Computed values

Co3PdNi6 (010) surface (space group #11), 5.2 Å thin film / HISS (remark: doubtful) / E_vac − E_F: 4.12 eV
Bi2TiO5 (space group #36), oxygen-site phosphorus (P_O) (1-fold site), site fraction 1/20 / DFT (PBEsol) / total magnetic moment per cell: 1 μ_B / maximum spin magnetic moment on a single atom: 0.391 μ_B
BaAuZn2Si (space group #107) / DFT (PBEsol) / bulk modulus K: 73 GPa
VFe2C (space group Pna21) / DFT (r2SCAN) (remark: doubtful) / average volume per atom: 10.1 Å^3/atom